First-principles data

Compound & Symmetry & System & Functional & Remark & Increase in thermal resistivity at 300 K [m K/kW] \\
\hline
beta-silicon nitride & #176 & point defect Zn$_{\mathrm{i}}$, q = +2, defect density 1×10²⁰ cm⁻³, without phonon-carrier scattering, orientational average & HSE06 (partly with r²SCAN force constants) + T-matrix and Boltzmann transport & the same calculation in r2SCAN missed its lab check on dopants that give free carriers; the defect's scattering is probably a little low; this method makes the pure crystal's conductivity far too high; rough, as an atom is too loosely held to be harmonic & 2.9 \\